DFT results

Within vdW-DF2, Hf(NMe2)4 on the clean Mo(110) surface (coverage 0.89 × 10¹⁴ cm⁻², molecular state) (remark: the same calculation in r2SCAN+rVV10 missed its lab check) is found to have an E_ad (negative values indicate attraction to the surface) of -1.78 eV.
Within optB88-vdW//rev-vdW-DF2, PF3 on Si-terminated tetragonal MoSi2(112) (remark: the same calculation in rev-vdW-DF2 missed its lab check) is found to have an adsorption energy, with more negative values meaning stronger binding of -0.38 eV and a ΔE_form with HF, PH3 and H2 gases as the energy reference of -1.92 eV.
The etch step (*O)SiF3 + HBr(g) → *OH + SiBrF3(g) (HBr breaking the last Si-O back bond; once the site has reacted with 2 HF) on (101) surface of α-cristobalite SiO2 with a single-silanol density of 4.9 nm⁻² (1.63 nm² supercell) was studied in transition-state theory on HSE06-D3(BJ)//r2SCAN+rVV10 with a CCSD(T) cluster correction (remark: r2SCAN+rVV10 missed its lab check on barriers; a higher saddle may lie on the way; the saddle covers only a later part of the step), where its decadic logarithm of the barrier-crossing frequency per vacant site in s⁻¹ from the gas at 1 Torr and 25 °C equals -19.2, its decadic logarithm of the barrier-crossing frequency per vacant site in s⁻¹ from the gas at 1 Torr and 250 °C equals -10.2, its decadic logarithm of the barrier-crossing frequency per vacant site in s⁻¹ from the gas at 1 Torr and 600 °C equals -5.3 and its log₁₀ k at 25 °C (barrier crossing from the start of the path, k in s⁻¹) equals -10.5.
Within r2SCAN+rVV10, an unsupported 8-cation-layer (110) slab cleaved from ferroelectric o-HfO2 (Pca21) (polar axis ∥ c, biaxial strain ε = -3%, uncapped) (remark: not checked against measurements) is found to have an energy of the bulk counterpart under the same strain above the strain-free bulk P21/c phase of 136.6 meV per cation.